Compound; Space group; Theory; Remark; K/G; Longitudinal acoustic velocity [km/s]; Sound velocity vT (shear mode) [km/s]; Average acoustic velocity [km/s]; Debye temp. [K]; Theoretical minimum κL [W m⁻¹ K⁻¹]
Pd2RbTe3; R-3m; r²SCAN+rVV10; -; 2.03; 2.64; 1.44; 1.60; 153; 0.31
MgZrIrPt; I-4m2; r2SCAN meta-GGA; metallic, and in good metals electrons carry most of the heat; 2.33; 4.75; 2.48; 2.77; 323; 0.83